{"compound": "YIrGa3", "space_group": "Pm-3m", "method": "r²SCAN", "Ga 4p orbital occupancy per atom": 2.1, "mean energy of the filled gallium 4p states measured from the Fermi level [eV]": -3.79}
{"compound": "BaPt₂Al", "space_group": "R-3m", "method": "r²SCAN", "Ba 5p orbital occupancy per atom": 6.0, "mean energy of the filled barium 5p states measured from the Fermi level [eV]": -13.39, "Pt 5d orbital occupancy per atom": 9.2, "mean energy of the filled platinum 5d states measured from the Fermi level [eV]": -3.08, "Al 3p orbital occupancy per atom": 2.2, "mean energy of the filled aluminum 3p states measured from the Fermi level [eV]": -3.50}